Calculated properties

S jump across Si–O–Si bridge 30 (144°) of the model C Si(111)–SiO2 interface, following Ge–Po–Ge in place of Si¹⁺, O and Si⁴⁺ in that order by DFT-HSE06 -> final-state energy relative to the initial state of the hop 0.273 eV, migration barrier height ΔEm 1.06 eV